Simulation summary

SevenNet-l3i5 (machine-learned potential) predicts that TaWCo6 in P-6m2 has an elastic constant C44 of 60.57 GPa, a Poisson's ratio (Hill average) of 0.379, a longitudinal speed of sound in a polycrystal of 5.573 km/s, a transverse speed of sound in a polycrystal of 2.460 km/s and an elastic Debye temperature of 362.7 K.
GGA-PBEsol gives ilmenite-type SnMgO₃ in R3̄, rhombohedral a hole mass (harmonic mean over directions) of 1.855 m_e.